1. an O vacancy with added 2 H near the interface of amorphous Al2O3 on amorphous In3GaZn2O8, 2.6 Å into the amorphous In3GaZn2O8 from interface 1: TASK (remark: one site in one model; the glass itself may hold the carrier; the passivant doesn't stay bonded at the defect; the defect moves or rebonds away from this site; includes a wider rearrangement of the stack; an unsure charge correction; the same calculation in HSE06 missed its lab check) transition level above valence band of amorphous In3GaZn2O8 (+4/+2) 0.65 eV
2. gas-phase reaction Al(CH3CH(CH2)CH3)I2 → Al(CH3CHCH2)I2 + CH3: ωB97M(2)//PBE0-D3(BJ) (remark: not checked against measurements) reaction enthalpy at 298 K 335.8 kJ/mol
3. 4-atom Sb cluster adsorbed on Si(111) whose top Si atoms each carry one CH$_{3}$, most stable configuration found, no reaction with the surface: rev-vdW-DF2 (remark: the same calculation in r2SCAN+rVV10 missed its lab check; may include a change of the surface itself) energy to detach one atom as an isolated adatom 3.88 eV
4. the reaction CH3C* → CH2C* + H* on Si-terminated hexagonal MoSi2(10-11): rev-vdW-DF2 (remark: this method missed its lab check) activation barrier from the adsorbed reactant 0.42 eV
5. isolated neutral Mo–Sn atom pair, lowest state found, φ defined by V(r) = (Z_1Z_2e²/4πε_0r)φ(r): scalar-relativistic r2SCAN (remark: not checked against measurements) screening function (0.35 Å apart) 0.0962, screening function (0.4 Å apart) 0.0754, screening function (0.45 Å apart) 0.0606, screening function (0.5 Å apart) 0.0499, screening function (0.6 Å apart) 0.0345, screening function (0.7 Å apart) 0.0234
6. AlN(0001), with NH2 on three in four of the top Al atoms and NH3 on the rest, reaction N-H* + Ru(EtCp)2 → N-Ru(EtCp)* + EtCpH (Ru(EtCp)2 = bis(ethylcyclopentadienyl)ruthenium), 1.00 nm² cell, gas at 10 Pa: transition-state theory on optB88-vdW//r2SCAN+rVV10 (remark: r2SCAN+rVV10 missed its lab check on sticking probabilities; a lower path may exist; crowded by its periodic images; the polar slab has an unscreened field) log10 of the net rate per site in s⁻¹, ignoring competing reactions (150 °C) -28.2, log10 of the net rate per site in s⁻¹, ignoring competing reactions (250 °C) -23.0, log10 of the net rate per site in s⁻¹, ignoring competing reactions (350 °C) -19.3, log10 of the net rate per site in s⁻¹, ignoring competing reactions (450 °C) -16.7
7. AlH2(iPr-amd) adsorbed on Al/Co-terminated CoAl(110), iPr-amd: N,N'-diisopropylacetamidinate: RPBE//rev-vdW-DF2 (remark: the same calculation in rev-vdW-DF2 missed its lab check) adsorption energy (negative if bound) -2.53 eV, formation energy (against Al(s), CH4(g), NH3(g) and H2(g)) 5.41 eV
8. low-density amorphous InGaZnO$_{4}$ (mass density 5.53 g/cm³) containing an O_i defect, peroxide-type site, coordination in charge state 0: O_a (Ga 1.87 Å, Zn 1.95 Å), O_b (Zn 1.96 Å, Zn 2.19 Å): HSE06 (relaxed in HSE06) (remark: a learned potential made the glass; not checked against measurements, and a related check on crystals missed; one site in one model; includes a lasting rearrangement of the glass; the glass itself moved as HSE06 relaxed it) transition level below conduction band (0/-1) 1.24 eV, transition level above valence band (0/-2) 1.69 eV, transition level above valence band (0/-1) 1.53 eV